Computed values

## C substituting for Si at the Σ3 (111)[1-10] symmetric tilt grain boundary in diamond-cubic Si, charge number 0, interfacial solute concentration of one atom per 1.16 nm^2
GGA-PBEsol results
remark: not checked against measurements
E_seg at the most favorable segregation site, relative to a substitutional site in bulk Si (negative if bound): 0.17 eV